Calculated properties

[r²SCAN] Au (No. 225), solute Mo atoms (remark: this method missed its lab check on differences between solutes): equilibrium activation energy for diffusion by the vacancy mechanism, relative to its most stable site = 1.55 eV
[optB86b-vdW on r2SCAN geometries] Re (No. 194), solute Ga atoms (remark: the same calculation in r2SCAN missed its lab check on differences between solutes): equilibrium activation energy for diffusion by the vacancy mechanism, relative to its most stable site = 4.82 eV
[RPBE on r2SCAN geometries] Rh (No. 225), solute Os atoms (remark: the same calculation in r2SCAN missed its lab check on differences between solutes): equilibrium activation energy for diffusion by the vacancy mechanism, relative to its most stable site = 4.15 eV
[PBEsol on r2SCAN geometries] Ir (No. 225), solute Cd atoms (remark: the same calculation in r2SCAN missed its lab check on differences between solutes): equilibrium activation energy for diffusion by the vacancy mechanism, relative to its most stable site = 4.30 eV
[r²SCAN] Os (No. 194), solute Na atoms (remark: this method missed its lab check on differences between solutes): equilibrium activation energy for diffusion by the vacancy mechanism, relative to its most stable site = 5.83 eV